DFT results

## bare Cu(111) versus methylated amorphous SiO2 (a model of SiOCH), with 2.8 Si-CH3 and 1.4 OH per nm², initial uptake of Si2Cl6 after the inhibitor (dimethylamino)trimethylsilane (100 Pa; a layer with a one-molecule gap in each cell wherever it stays, which leaves SiOCH with none), precursor at 10 Pa
transition-state theory on rev-vdW-DF2//r2SCAN+rVV10 (no better than guessing on published processes) results
remark: this method missed its lab check on sticking probabilities; first steps on ideal surfaces, not a film's selectivity; one patch of a glass that a learned potential made; the limits are for a further step that takes 1 s or no time; the slab may have a lower form; this approach missed its lab check on selectivity; uptake on Cu(111) may be too low
lower limit of log10 of the uptake-rate ratio Cu(111)/SiOCH at 550 °C: 0.0
upper limit of log10(R_Cu(111)/R_SiOCH) for uptake at 550 °C: 1.9

## MgAl2O4 spinel [Fd-3m], Hf on Mg's site
HSE06 results
zero-phonon energy for hole capture at a centre of charge +1: 5.84 eV
reorganisation energy λ for hole capture by a centre of charge +1: 1.48 eV
mean phonon energy of the q → q + 1 hole-capture transition with q = +1: 74 meV
S (Huang–Rhys, lower bound) for h⁺ capture at q = +1: 19.9
classical activation energy for non-radiative capture of a hole by the defect with charge +1: 3.22 eV
free-to-bound emission peak (radiative hole capture, initial q = +1): 4.36 eV